## V_O defect in the interface region of SiO2 on Si(110), 2.6 Å into the amorphous SiO2 from interface 1, total charge 0, reaction: Si-Si + H2 → Si-H + H-Si
DFT (r2SCAN) results
remark: one path at one site in one model; may include a change elsewhere in the stack; not checked against measurements
initial-state energy on the reaction path, measured from the bare neutral site and isolated H2: 0.03 eV
E_TS relative to neutral site + H2(g): 2.19 eV
final-state energy on the reaction path, measured from the unreacted neutral site and isolated H2: -0.74 eV